Calculated properties

Task: estimate the r²SCAN+rVV10 result for barium gold iodide (Ba3AuI5) (P-6m2).
Answer: atomic volume 39 A^3/atom

Q: What does r2SCAN give for SmTiO2N (Pmc21)?
A: The atomic volume is 12 A^3/atom.

Task: estimate the r2SCAN result for spinel magnesium indium oxide (Fd-3m).
Answer: atomic volume 13 A^3/atom

Task: estimate the r²SCAN+rVV10 result for GdCu16Cd8Sn7Te23S8I (P1).
Answer: atomic volume 27 A^3/atom

Q: What does r²SCAN+rVV10 give for ordered Mg0.25Zn0.75As (P21)?
A: The atomic volume is 20 A^3/atom.

Q: What does r2SCAN give for iron ruthenium aluminum silicide (Fe2RuAl2Si3) (P-1)?
A: The atomic volume is 13 A^3/atom.

Q: What does r2SCAN give for iridium gallium germanide (Ir4GaGe4) (P-4c2)?
A: The atomic volume is 16 A^3/atom.

Q: What does r²SCAN+U give for lithium hafnium tungsten oxide (Li2HfWO6) (R3)?
A: The atomic volume is 11 A^3/atom.

Task: estimate the r²SCAN+rVV10 result for MgSnP2 (I-42d).
Answer: atomic volume 25 A^3/atom

Task: estimate the r2SCAN result for Ca3Hf7C5O3N2 (P4/mmm).
Answer: atomic volume 13 A^3/atom

Task: estimate the r2SCAN result for Sc3N2S (P63/mmc).
Answer: atomic volume 13 A^3/atom

Task: estimate the r2SCAN result for hafnium tin boride (Hf3Sn2B3) (Imma).
Answer: atomic volume 16 A^3/atom